- C3H6N10O3 [No. 1], at 6 GPa: mBEEF directional harmonic mean hole mass ⟨1/mh*⟩⁻¹ 1.909 m₀
- CaGeBr6 [Fm-3m]: MS2 (remark: doubtful) directional harmonic mean hole mass ⟨1/mh*⟩⁻¹ 1.434 m₀
- C4H2N4S4 [No. 15], at 6 GPa: DFT (LDA) directional harmonic mean hole mass ⟨1/mh*⟩⁻¹ 2.253 m₀
- palmierite-type K2PbMo2O8, with the lattice vectors of Tl2PbMo2O8: revTPSS directional harmonic mean hole mass ⟨1/mh*⟩⁻¹ 1.220 m₀
- Si2H12B2N2 [No. 14]: optB88-vdW directional harmonic mean hole mass ⟨1/mh*⟩⁻¹ 2.502 m₀
- In2Al3AsP4 [No. 160], biaxial ε∥ = +1.6%, (0001) plane: DFT (r2SCAN) directional harmonic mean hole mass ⟨1/mh*⟩⁻¹ 0.292 m₀, E(ε) − E(0) 5.967 meV/atom, average in-plane stress (tensile positive) 2.540 GPa
- CdPb3Se2Te2 [No. 160], with the lattice vectors of MgPb3Se2Te2: DFT (r2SCAN) directional harmonic mean hole mass ⟨1/mh*⟩⁻¹ 0.296 m₀
- Sr2Sc2O5 [No. 123]: LDA (VWN) (remark: doubtful) directional harmonic mean hole mass ⟨1/mh*⟩⁻¹ 1.152 m₀
- C6H8O4 [No. 1], at 4 GPa: HISS (remark: doubtful) directional harmonic mean hole mass ⟨1/mh*⟩⁻¹ 2.847 m₀
- BaCaNH [P63mc], +2.4% uniaxial strain along [0001], other dimensions held: TASK (remark: doubtful) directional harmonic mean hole mass ⟨1/mh*⟩⁻¹ 2.069 m₀
- C8H10 [No. 14], at 4 GPa: HSE06+D3 (remark: doubtful) directional harmonic mean hole mass ⟨1/mh*⟩⁻¹ 3.058 m₀
- FrCrTe2 [No. 166]: TASK (remark: doubtful) directional harmonic mean hole mass ⟨1/mh*⟩⁻¹ 0.613 m₀
- alpha-SnS, biaxial ε∥ = +1.6%, (001) plane: DFT (r2SCAN) directional harmonic mean hole mass ⟨1/mh*⟩⁻¹ 0.496 m₀, E(ε) − E(0) 1.412 meV/atom, average in-plane stress (tensile positive) 0.559 GPa; vs measured: unstrained SnS (orthorhombic, Pnma): hole mass 0.95 m_e (density-of-states)
- Zn3Se2Te [No. 156]: DFT (LDA) directional harmonic mean hole mass ⟨1/mh*⟩⁻¹ 0.216 m₀
- Sr2AgCuS2F2 [No. 115]: rSCAN directional harmonic mean hole mass ⟨1/mh*⟩⁻¹ 1.059 m₀
- LiAg2TaSe4 [No. 111]: AM05 directional harmonic mean hole mass ⟨1/mh*⟩⁻¹ 0.745 m₀, Voigt–Reuss–Hill shear modulus 8.83 GPa, Young's modulus (Voigt–Reuss–Hill average) 22.82 GPa, elastic stiffness constant C11 51.37 GPa, elastic stiffness constant C12 10.44 GPa